Calculated properties

Formula & Symmetry & Method & Bulk modulus K [GPa] \\
\hline
Ba2HfPdO6 & Fm-3m & r²SCAN & 170 \\